CoNiSi4 in R-3m, Co_i (q = 0) defect, 24-atom supercell, referenced to the pure elements by DFT (PBEsol) → formation energy 0.05 eV
Fe3Co2Ni in P-3m1, Cu substituting for Ni, 1 in 6 by DFT (PBE) → density of states within about 0.4 eV of the Fermi level 0.970 states/eV per atom, spin polarisation near the Fermi level -69.14 %, net spin moment of the cell 73.74 μB, largest spin moment on one atom 2.762 μB
3R-tantalum disulfide in R3m, isolated sheet, 1 monolayer by MS2 (remark: doubtful: it includes the strain energy of another functional's geometry) → formation energy -1.10 eV per atom
ReO3-type tungsten trioxide, Vac_O (q = 0) defect, cell size N_atoms = 32 by DFT (PBEsol) (remark: doubtful: the moment doesn't fit the electron count, so bands are partly filled on this k-mesh) → calculated widest gap near the Fermi level 0.550 eV, calculated gap between filled and empty levels 0.000 eV [experiment: undoped WO3 (P21/c): band gap 2.7 eV (indirect)]
(010) ZrTi3N4 surface in C2/m, 4.6 Å thick film by DFT (PBEsol) → mean distance to the nearest neighbour 2.042 Å, distance between the film's outermost nuclei 2.986 Å, shortest distance between two atoms 2.002 Å
(11-20) Zn2SSe surface in P3m1, 9.6 Å thick film by HSE06@PBE → ionization potential 6.52 eV
Ba2SrCaZr4O12 in I4/mmm by DFT (PBEsol) → volume 14.3 Å³ per atom
Y2ScAlO6 in R3 by DFT-LDA (remark: doubtful) → mean electron effective mass 1.65 electron masses